{"formula": "Ni", "sg": "Fm-3m", "case": "Al on Ni's site", "xc": "RPBE", "remark": "this method missed its lab check", "diagonal component of the isotropic elastic dipole tensor, P_11 = P_22 = P_33 (positive for lattice expansion) [eV]": 1.9}
{"formula": "gaseous MoO(OMe)", "case": "name: methoxooxomolybdenum", "xc": "binary-encounter-Bethe (BEB) theory on Hartree-Fock orbitals with an ωB97M-V threshold", "remark": "not checked against measurements; Hartree-Fock's electronic state may differ from DFT's", "total EI cross section (50 eV) [Å²]": 9.11, "total EI cross section (70 eV) [Å²]": 9.91, "total EI cross section (100 eV) [Å²]": 9.93, "total EI cross section (200 eV) [Å²]": 8.29, "total EI cross section (500 eV) [Å²]": 5.07, "total EI cross section (1000 eV) [Å²]": 3.13}
{"formula": "ZnO (wurtzite)", "case": "fully relaxed cell", "xc": "r2SCAN+rVV10", "average QTAIM atomic charge of Zn [e]": 1.29, "average QTAIM atomic charge of O [e]": -1.29}
{"formula": "N on O's site with added H near the interface of amorphous SiO2 on amorphous InGaZnO4 (model 2)", "case": "depth in a-InGaZnO4 = 1.5 Å, relative to interface 1", "xc": "HISS", "remark": "one site in one model; the passivant doesn't stay bonded at the defect; not checked against measurements", "binding energy of H relative to a free H atom (positive if bound), charge state +1 before and after binding [eV]": 3.22}
{"formula": "low-density a-InGaZnO4 (ρ = 5.24 g/cm³)", "case": "O atom (bonded to 1 In and 2 Ga; 3.53 Å from the defect) at interstitial H (charge +1; as a hydroxyl; nearest metals Ga at 2.5 Å, Zn at 2.5 Å, Zn at 2.9 Å, In at 3.1 Å and In at 3.4 Å)", "xc": "r2SCAN meta-GGA", "remark": "such values missed their lab check; a learned potential made the glass", "NQCC C_Q for ¹⁷O [MHz]": 6.42, "asymmetry parameter of the nuclear quadrupole interaction": 0.23}
{"formula": "Ag atom at the [1-100]-axis symmetric tilt grain boundary on the (11-21) plane of hcp Ru", "case": "substitutional at a Ru site 0.7 Å from the GB plane, one solute per 0.84 nm²", "xc": "r2SCAN meta-GGA", "remark": "this method missed its lab check", "impurity segregation energy with respect to the substitutional position in bulk Ru (negative = attractive) [eV]": -0.49}
{"formula": "amorphous InGaZnO_x (In/Ga/Zn molar ratio 2/1/1)", "case": "O atom (bonded to 3 In and 1 Zn; 2.77 Å from the defect) at interstitial H (charge +1; as a hydroxyl; nearest metals In at 2.6 Å, In at 2.8 Å, In at 2.8 Å, In at 3.0 Å and Ga at 3.1 Å)", "xc": "HSE06 on r2SCAN geometries", "remark": "such values missed their lab check; a learned potential made the glass", "NQCC C_Q for ¹⁷O [MHz]": 4.04}
{"formula": "bare W(110)", "case": "reaction [C5H4N]* + MoO2Cl2 → Cl* + [C5H4N]MoO2Cl* at a full inhibitor layer of pyridine (bound by pyridine → C5H4N* + ½ H2; 4.7 per nm²), less one molecule per cell,, 1.48 nm² cell, gas at 10 Pa", "xc": "transition-state theory on optB88-vdW//r2SCAN+rVV10", "remark": "not checked against measurements; from a constrained structure, not a true saddle; the product can fall back, so it assumes a further step that takes 1 s; with estimated vibrations", "log10 of the site-normalised net rate (s⁻¹) at 250 °C, parallel reactions not considered": -0.6, "log10 of the site-normalised net rate (s⁻¹) at 400 °C, parallel reactions not considered": -0.6, "log10 of the site-normalised net rate (s⁻¹) at 550 °C, parallel reactions not considered": -2.5}
{"formula": "wurtzite Al0.75Sc0.25N with Ge on 12.5% of the cation sites and compensating vacancies on 4.17% of the cation sites", "case": "stress-free, one quasi-random Al28Sc12Ge6N48 cell, lowest unconstrained path found for polarization reversal in 48 formula units", "xc": "HSE06 on r2SCAN+rVV10 geometries", "remark": "not checked against measurements", "ferroelectric switching barrier [meV per formula unit]": 58.7}
{"formula": "SiGe (F-43m) with Ga on 3.7% of the Ge sites (8.7×10²⁰ cm⁻³)", "case": "ordered alloy, periodic array of neutral dopants, at the undoped r2SCAN lattice, no spin-orbit coupling", "xc": "TASK on r2SCAN geometries", "remark": "not checked against measurements", "VBM position above E_F in the charged, jellium-compensated undoped cell with the same hole count [eV]": 0.364}
{"formula": "Ir atom occupying an Zr site in amorphous Zr41Si11N48", "case": "averaged over the different sites", "xc": "PBEsol on r2SCAN geometries", "remark": "not checked against measurements; a learned potential made the glass; some hops don't start from their lowest state; other atoms move most in some hops; sites were chosen for an easy hop of the host's atom", "energy barrier for hopping into an adjacent Zr vacancy [eV]": 1.66}
{"formula": "Nb at the Mo(110)/bcc Ta(110) coincidence interface", "case": "Γ = 1/0.63 atoms/nm², 9:8 interface supercell, twisted by 19.5°, Ta lattice strained 1.1% and 1.1%", "xc": "RPBE", "remark": "not checked against measurements; an idealized interface, with no sites tried inside the Ta; an atom of the conductor has entered the other material", "ΔE_seg for the most stable segregation site, bulk Mo substitutional reference (negative = attractive) [eV]": 0.07}
{"formula": "NH2* + O* → NH* + OH* on Si-terminated RhSi(011) (MnP-type, b < a < c)", "xc": "optB88-vdW//rev-vdW-DF2", "remark": "the same calculation in rev-vdW-DF2 missed its lab check; the top lies below the separated reactants or products", "reaction barrier referenced to the separately adsorbed reactants [eV]": 0.18}
{"formula": "W in place of one Co atom 3.0 Å below the Co/Si-terminated CoSi(100) surface", "xc": "r2SCAN+rVV10 on rescaled rev-vdW-DF2 geometries", "remark": "the same calculation in rev-vdW-DF2 missed its lab check on pure metals; the slab may have a lower magnetic state", "seg. energy (ref. like site at depth 4.3 Å, negative favors this site) [eV]": -0.27}
{"formula": "gaseous Fe(CO)3(NH3)⁺", "case": "quartet, cation of: amminetricarbonyliron", "xc": "PBE0-D3(BJ)//ωB97X-D3(BJ)", "remark": "a ground state's spin is unsure", "E_el(doublet) − E_el(quartet) [eV]": 0.11}
{"formula": "gas-phase reaction Ru(C2H5)Cp(CO)2 + C6H5OH → Ru(OC6H5)(C2H5)(CO)2 + CpH", "case": "second reactant: a molecular model of a phenolic hydroxyl; surface modeled: an oxidised carbon mask, or a resist", "xc": "ωB97X-D3(BJ)", "interatomic distance R(H-C) of the newly created bond in the second product [Å]": 1.11, "MBO of the newly formed H–C bond in product 2": 0.92}
{"formula": "Si–Si bond breaking by HF attack on Si(OH)2F-SiH3 in water (cluster model for Si)", "case": "associative pathway, 3 additional explicit waters, etchant concentration 1 mol/L", "xc": "DLPNO-CCSD(T)/CBS//B3LYP-D4 plus ωB97M-V/SMD solvation", "remark": "this method missed its lab check", "reactant-complex free energy at 25 °C, referenced to the free reactants [kJ/mol]": 24.6, "Gibbs free energy of the first transition state (Si-F bond formation and 2 H transfers) relative to the separated reactants at 25 °C [kJ/mol]": 46.3, "Gibbs free energy of the intermediate (adduct) relative to the separated reactants at 25 °C [kJ/mol]": 31.3, "relative Gibbs energy of TS2 at 25 °C (Si-Si bond cleavage and 3 H transfers, separated reactants = 0) [kJ/mol]": 92.7, "free energy of the product complex with respect to the isolated reactants at 25 °C [kJ/mol]": -116.1}
{"formula": "(2,4-dimethylpentadienyl)(ethylcyclopentadienyl)ruthenium adsorbed on amorphous HfO2 with 6.7 OH per nm²", "case": "molecular adsorbate, areal density 0.84 nm⁻²", "xc": "rev-vdW-DF2//r2SCAN+rVV10", "remark": "not checked against measurements; one small patch, and a learned potential made the glass", "adsorption energy E_ads (negative = exothermic) [eV]": -1.15}
{"formula": "amorphous In-Ga-Zn oxide (In:Ga:Zn = 4:1:1)", "case": "In atom (neighbours O at 2.11, 2.13, 2.15, 2.22 and 2.27 Å; H at 1.82 Å; nearest metal Zn at 3.17 Å; 1.82 Å from the defect) at interstitial H (charge -1; as H on metal; nearest metals In at 1.8 Å, In at 2.1 Å, Zn at 2.2 Å, Zn at 2.8 Å and Ga at 3.0 Å)", "xc": "r2SCAN ΔSCF", "remark": "not checked against measurements; a learned potential made the glass; the structure isn't a minimum in HSE06; usually not the lowest form at this charge; without the cell's charged background, about 0.2 eV higher per unit of positive charge", "In 3d binding energy relative to the average for indium in the defect-free film [eV]": -0.42}
{"formula": "elementary step CHNCH* + * → HCN* + CH* on tetragonal MoSi2(112) with Si termination", "xc": "r2SCAN+rVV10//rev-vdW-DF2", "remark": "the same calculation in rev-vdW-DF2 missed its lab check; the surface itself rearranges", "activation energy (E_a) relative to the adsorbed reactant state [eV]": 1.19}
{"formula": "H interstitial near the amorphous HfO2/amorphous InGaZnO4 interface", "case": "in a-HfO2 3.3 Å from interface 2, bound to 1 O at charge +1, to 1 Hf + 1 In at charge -1, Fermi energy at the a-InGaZnO4 valence-band edge, against the isolated H2 molecule", "xc": "HISS", "remark": "one site in one model; its depth differs with its charge; not checked against measurements", "formation energy of the defect with charge q = -1 [eV]": 4.77}
{"formula": "SiH3 on clean α-Al2O3(0001)", "case": "molecular adsorbate, areal density 0.73 nm⁻²", "xc": "r2SCAN+rVV10", "remark": "at best metastable, as a reacted form is lower in r2SCAN+rVV10", "minimum Si-O distance between adsorbate Si and surface O [Å]": 1.69, "largest adsorption-induced change in Si-H bond length [Å]": 0.021}
{"formula": "amorphous InGaZnO_x (In/Ga/Zn molar ratio 1/2/1)", "case": "O atom (bonded to 1 In and 2 Ga; 3.50 Å from the defect) at an O vacancy holding one H (charge +1; as H on metal; the missing O was bonded to 1 In, 2 Ga and 1 Zn; nearest metals Ga at 1.8 Å, Ga at 2.1 Å, In at 2.2 Å, Zn at 2.4 Å and Zn at 3.6 Å)", "xc": "r2SCAN meta-GGA", "remark": "not checked against measurements; a learned potential made the glass; without the cell's charged background, about 0.2 eV higher per unit of positive charge; with the core hole its sign may differ", "initial-state O 1s core-level shift (CLS) from the mean O binding energy in the defect-free film [eV]": 0.50, "change in the atom's initial-state O 1s binding energy on introducing the defect [eV]": 0.17}
{"formula": "a 5-layer stack of MoS2 in AbA BcB CaC BcB CaC stacking", "case": "sites lettered from the bottom, anions in capitals", "xc": "HSE06-D3(BJ) on r2SCAN+rVV10 geometries", "remark": "not checked against measurements", "change in electrostatic potential from the bottom vacuum to the top vacuum [mV]": -101.2, "vertical electric polarisation P_2D (upwards taken as positive) [pC/m]": -0.896}